Ru2NiCu5 intermetallic [C2/m, monoclinic] (at 20 GPa) was studied in DFT-r2SCAN, where its density of states within about 0.2 eV of the Fermi energy equals 0.726 states/eV per atom.
rubidium barium chloride (RbBaCl3) [P4/mbm, tetragonal] was studied in BEEF-vdW (remark: doubtful: it includes the strain energy of another functional's geometry), where its enthalpy of formation equals -2.5 eV/atom.
Mg2Cd3S2Te3 [R3m, rhombohedral] was studied in evGW@r2SCAN, where its calculated minimum direct band gap equals 1.760 eV.
Within DFT-PBEsol, tin lead selenide (SnPb4Se5) [R-3m, rhombohedral] is found to have an enthalpy of formation of -0.5 eV/atom.
Cu3Ag intermetallic [I4/mmm, tetragonal] was studied in RPA@r2SCAN, where its enthalpy of formation equals 0.1 eV/atom.
Within DFT-PBEsol, Zn2SbTi3O8 [R-3m, rhombohedral] (with the lattice vectors of Zn2SbNi3O8) is found to have an elastic modulus C33 of 383.5 GPa, an elastic modulus C44 of 35.09 GPa, a ν (Hill average) of 0.417, a longitudinal sound velocity v_l (polycrystalline) of 6.995 km/s, a transverse elastic wave velocity in the polycrystal of 2.637 km/s and a Debye temperature Θ_D from the average sound velocity of 406.0 K.
tungsten molybdenum chromium nitride (W2Mo2CrN5) [P3m1, trigonal] (-0.75% [0001] uniaxial strain) was studied in PBEsol+DMFT, where its calculated E_g equals 0.0 eV.
Within DFT-HSE06, Cu4In2Al2S6TeSe [P1, triclinic] is found to have a calculated E_g of 1.8 eV.
P2SeS2O2 [C2/c, monoclinic] was studied in r2SCAN+D3(BJ), where its P-site bond distance averaged over the first neighbor shell equals 2.072 Å.
Within MACE-MPA-0 (machine-learned potential), Mo2Co4PtGeSi4 [I4mm] (remark: without LO-TO splitting) is found to have a top zone-centre optical mode of 399 cm^-1.
molybdenum tungsten sulfide (Mo3WS12) [Cm, monoclinic] was studied in DFT-HSE06, where its calculated minimum direct band gap equals 1.381 eV and its 50th-percentile optical transition energy equals 4.006 eV.
Within DFT-r2SCAN, CrRuIr2 intermetallic [P4/mmm, tetragonal] (remark: doubtful) is found to have a total magnetic moment per atom of 0.2 μB/atom.
PdTa2Te5Se [Cm, monoclinic] was studied in rVV10, where its cell volume per atom equals 28 A^3/atom.
cobalt silicide (Co11Si5) [Pm-3m, cubic] was studied in DFT-PBEsol, where its enthalpy of formation equals -0.4 eV/atom.
Within PET-MAD-S 1.6 (machine-learned potential), scandium silver gallium sulfide (ScAg2GaS4) [P1, triclinic] is found to have an incompressibility of 56 GPa.
Within MACE-MPA-0 (machine-learned potential), Sn2BO3Br [P321, trigonal] (with the lattice vectors of Pb2BO3Br) is found to have an elastic modulus C44 of 6.86 GPa, a ν (Hill average) of 0.283, a longitudinal sound velocity v_l (polycrystalline) of 2.786 km/s, a transverse elastic wave velocity in the polycrystal of 1.533 km/s and a Debye temperature Θ_D from the average sound velocity of 184.1 K.